First-principles data

compound & symmetry & functional & volume [A^3/atom] \\
\hline
CdHgSeTe & R3m & Stillinger-Weber (force field) & 31 \\